Computed values

crystal & space group & functional & remark & enthalpy of formation [eV per atom] \\
\hline
MgHgS$_2$ & Cm, monoclinic & PBEsol+D3(BJ) & doubtful: it includes the strain energy of another functional's geometry & -0.87 \\
K$_3$NaN$_4$I$_2$ & Cm, monoclinic & PBEsol & - & -0.66 \\
hexagonal PtBaO3 & P63mc & LDA & doubtful: it includes the strain energy of another functional's geometry & -1.89 \\
BaSrMgTeO$_6$ & Cm, monoclinic & SevenNet-0 (machine-learned potential) & - & -2.32 \\
Ag2HgSnS2TeSe & P1 & LAK & doubtful: it includes the strain energy of another functional's geometry & -0.27 \\
LaNiIn2Si & Imm2 & MACE-MPA-0 (machine-learned potential) & - & -0.35 \\
Ti2GeO & R-3m & PBEsol & - & -1.47 \\
InGa$_3$Sb$_2$As$_2$ & R3m, rhombohedral & PBEsol+D3(BJ) & doubtful: it includes the strain energy of another functional's geometry & -0.10 \\
Zr3PbO8 & C222 & HSE06 & - & -2.84 \\
Au$_2$CdSnTe$_4$ & I$\bar{4}$2m, tetragonal & PET-MAD-S 1.6 (machine-learned potential) & - & -0.21 \\
CsAgH$_3$ & I4/mmm, tetragonal & BEEF-vdW & - & 0.04 \\
BaAgI$_3$ & C2/m, monoclinic & PET-OMat-S (machine-learned potential) & - & -1.28 \\